TcSiP (C2/m) by PBEsol, quasi-harmonic to first order → direction-averaged linear CTE at 300 K from PBEsol 5.8 ppm/K, average α_L (PBEsol, 300–1000 K) 6.6 ppm/K, GGA-PBEsol mean Grüneisen coefficient at 300 K 1.39
orthorhombic PbZrSe3 (Pnma, no. 62) by r²SCAN → enthalpy of formation -1.15 eV per atom